Computed values

Compound; System; Method; Remark; Result
amorphous InGaZnO4 (cooled at 270 K/ps); "In atom (neighbours O at 2.11, 2.19, 2.21, 2.23 and 2.41 Å; H at 1.76 Å; nearest metal Ga at 3.01 Å; 1.76 Å from the defect) at interstitial H (charge -1; as H on metal; nearest metals In at 1.8 Å, In at 2.8 Å, Zn at 3.1 Å, Ga at 3.1 Å and Zn at 3.3 Å)"; DFT-r2SCAN; "such values missed their lab check, which had only other elements; a learned potential made the glass; usually not the lowest form at this charge"; "nuclear quadrupole interaction constant C_Q(¹¹⁵In) -320 MHz; asymmetry ηQ of the quadrupole coupling tensor 0.21"
glassy In₂O₃; "In atom (bonded to 5 O; 3.90 Å from the defect) at an O vacancy (charge +2; the missing O was bonded to 3 In; nearest metals In at 2.4 Å, In at 2.6 Å, In at 2.8 Å, In at 3.8 Å and In at 3.9 Å)"; LAK on r2SCAN geometries; "such values missed their lab check, which had only other elements; a learned potential made the glass"; nuclear quadrupole interaction constant C_Q(¹¹⁵In) -297 MHz
amorphous oxide of In and Ga in the atomic ratio 1:1; In atom (bonded to 6 O at 2.07 to 2.65 Å), pristine, quenched model 1; DFT-r2SCAN; "such values missed their lab check, which had only other elements; a learned potential made the glass"; "nuclear quadrupole interaction constant C_Q(¹¹⁵In) 234 MHz; asymmetry ηQ of the quadrupole coupling tensor 0.72"
amorphous In-Ga-Zn-O (In:Ga:Zn = 10:1:1); "In atom (with a share of the trapped electrons; neighbours O at 2.15, 2.23 and 2.29 Å; nearest metal Zn at 2.72 Å; 3.75 Å from the defect) at interstitial H (charge -1; as a hydroxyl; nearest metals Zn at 2.5 Å, In at 2.6 Å, In at 2.7 Å, In at 3.4 Å and In at 3.6 Å)"; LAK on r2SCAN geometries; "such values missed their lab check, which had only other elements; a learned potential made the glass; it may ionize in a larger cell; metals trap two of the electrons, and in HSE06 such forms are almost never as stable as charge +1; includes a lasting rearrangement of the glass"; "nuclear quadrupole interaction constant C_Q(¹¹⁵In) -289 MHz; asymmetry ηQ of the quadrupole coupling tensor 0.40"
amorphous In-Ga oxide (In:Ga = 3:1); "In atom (bonded to 6 O; 2.87 Å from the defect) at interstitial H (charge -1; as H on metal; nearest metals In at 1.8 Å, In at 2.0 Å, Ga at 2.4 Å, In at 2.9 Å and In at 3.5 Å)"; LAK on r2SCAN geometries; "such values missed their lab check, which had only other elements; a learned potential made the glass; usually not the lowest form at this charge; includes a lasting rearrangement of the glass"; nuclear quadrupole interaction constant C_Q(¹¹⁵In) -121 MHz
amorphous In-Ga-Zn-O (In:Ga:Zn = 4:1:1); "In atom (neighbours O at 2.08, 2.11, 2.17, 2.21 and 2.25 Å; nearest metal Zn at 3.15 Å; 2.44 Å from the defect) at an O vacancy (charge +2; the missing O was bonded to 3 In and 1 Zn; nearest metals Zn at 2.1 Å, In at 2.4 Å, In at 2.7 Å, In at 2.8 Å and Ga at 3.2 Å)"; DFT-r2SCAN; "such values missed their lab check, which had only other elements; a learned potential made the glass; includes a lasting rearrangement of the glass"; "nuclear quadrupole interaction constant C_Q(¹¹⁵In) 309 MHz; asymmetry ηQ of the quadrupole coupling tensor 0.34"
amorphous In-Ga-Zn-O (In:Ga:Zn = 3:1:2); "In atom (bonded to 6 O; to 5 O without the defect; 2.76 Å from the defect) at interstitial H (charge -1; as a hydroxyl; nearest metals Zn at 2.3 Å, Zn at 2.5 Å, In at 2.8 Å, In at 2.8 Å and Zn at 2.9 Å)"; LAK on r2SCAN geometries; "such values missed their lab check, which had only other elements; a learned potential made the glass; it may ionize in a larger cell; metals trap two of the electrons, and in HSE06 such forms are almost never as stable as charge +1"; nuclear quadrupole interaction constant C_Q(¹¹⁵In) -340 MHz
amorphous In-Ga-Zn oxide (In:Ga:Zn = 4:2:3); "In atom (bonded to 6 O; 2.50 Å from the defect) at interstitial H (charge -1; as a hydroxyl; nearest metals Zn at 2.5 Å, In at 2.5 Å, In at 2.5 Å, In at 2.7 Å and Zn at 2.9 Å)"; LAK on r2SCAN geometries; "such values missed their lab check, which had only other elements; a learned potential made the glass; it may ionize in a larger cell; metals trap two of the electrons, and in HSE06 such forms are almost never as stable as charge +1"; nuclear quadrupole interaction constant C_Q(¹¹⁵In) -225 MHz
amorphous In-Ga-Zn-O (In:Ga:Zn = 2:1:1); "In atom (bonded to 5 O and 1 H; to 6 O without the defect; 2.01 Å from the defect) at an O vacancy holding one H (charge +1; as H on metal; the missing O was bonded to 1 In and 2 Ga; nearest metals Ga at 1.8 Å, In at 2.0 Å, Ga at 2.7 Å, Zn at 3.2 Å and In at 3.3 Å)"; DFT-r2SCAN; "such values missed their lab check, which had only other elements; a learned potential made the glass"; "nuclear quadrupole interaction constant C_Q(¹¹⁵In) -321 MHz; asymmetry ηQ of the quadrupole coupling tensor 0.27"
amorphous In-Ga-Zn-O (In:Ga:Zn = 1:2:1); "In atom (neighbours O at 2.07, 2.22, 2.25, 2.26 and 2.31 Å; H at 1.88 Å; nearest metal Ga at 2.97 Å; 1.88 Å from the defect) at an O vacancy holding one H (charge -1; as H on metal; the missing O was bonded to 2 In and 1 Ga; nearest metals Ga at 1.6 Å, In at 1.9 Å, In at 2.3 Å, In at 3.2 Å and Zn at 3.3 Å)"; DFT-r2SCAN; "such values missed their lab check, which had only other elements; a learned potential made the glass; metals trap two of the electrons, and in HSE06 such forms are almost never as stable as charge +1"; "nuclear quadrupole interaction constant C_Q(¹¹⁵In) -186 MHz; asymmetry ηQ of the quadrupole coupling tensor 0.67"